Simulation summary

* Ca1 Ge2 P2 (space group R-3m): r²SCAN+rVV10 calculated band gap 0.00 eV
* Ag7 Pb3 (space group C2/m), P = 2.5 GPa: HSE06 volume 20.4 Å³/atom
* ordered Ta₀.₅Nb₀.₅Mo (space group Pmmm): r²SCAN density of states within about 0.2 eV of the Fermi level 0.662 states/eV per atom, mean Fermi velocity 6.927 10⁵ m/s
* Ni2 Zn3 Zr1 (space group P6/mmm): PET-OMat-S (machine-learned potential) shear modulus (Hill average) 64.87 GPa, Young's modulus (Hill average) 167.4 GPa, elastic constant C11 215.2 GPa, elastic constant C12 93.22 GPa, elastic constant C13 83.68 GPa, elastic constant C33 243.8 GPa
* Ga1 Li2 Rh1 (space group F-43m), (001) plane strained biaxially by -2.4%: rev-vdW-DF2 lowest optical phonon at the zone centre (negative if imaginary) 182.3 cm⁻¹
* Fe1 Mn4 Ni4 Pt1 (space group P4mm), (001) plane strained biaxially by +1.6%: optB88-vdW density of states within about 0.2 eV of the Fermi level 0.800 states/eV per atom, spin polarisation near the Fermi level -14.28 %, largest spin moment on one atom 3.404 μB
* B1 Ga1 N2 (space group P-6m2), P = 1 GPa: r²SCAN+D3(BJ) (remark: doubtful) hole mass (harmonic mean over directions) 0.512 m_e
* Cr2 Mo8 Ta1 (space group C2/m): HSE06 formation energy 0.20 eV/atom
* Al2 N5 Sc2 Y1 (space group C2/m), (001) plane strained biaxially by -0.5%: r²SCAN longest distance from Sc to its first shell of neighbours 2.312 Å, strain normal to the (001) plane 0.192 %
* Ag1 Cl1 H2 O1 (space group Pmma), (001) plane strained biaxially by +2%: r²SCAN electron effective mass 0.38 m_e
* C₁₀H₇F₂N₃O (space group P-1), P = 2 GPa: r²SCAN+rVV10 (remark: doubtful) electron effective mass 9.00 m_e
* Fe1 O4 Rh1 (space group I4₁md): CHGNet 0.3.0 (machine-learned potential) volume 10.8 Å³/atom